DFT results

formula  space group  case  functional  largest F–ligand distance in the first coordination shell [angstrom]  mean transverse normal strain [%]
CrF2  P21/c  +1.5% uniaxial strain along [100]  r2SCAN  1.997  -0.531
MnCoF4  Cmmm  -1.6% uniaxial strain along [100]  PBEsol  2.094  0.388